{"compound": "GaN(0001) with 75% of the surface Ga atoms terminated by OH and 25% by H2O, after adsorption of 5.7 HCl/nm²", "system": "removal of one surface atom as NH3(g), 1.05 nm² supercell", "method": "RPBE//r2SCAN+rVV10", "remark": "not checked against measurements; a rebuilt layer, which a real surface needn't reach; an upper bound; the polar slab has an unscreened field; the starting surface has a lower form", "ΔE_removal at the most favorable site found, with any ligands drawn from the surface [eV]": 0.91}